{"formula": "UScSi", "sg": "P4/nmm, No. 129", "xc": "the free ion's multiplets", "free-ion μ_eff of the f ion at 300 K [μB]": 3.8}
{"formula": "PuFeC2", "sg": "Amm2, No. 38", "xc": "the free ion's multiplets", "free-ion μ_eff of the f ion at 300 K [μB]": 1.4}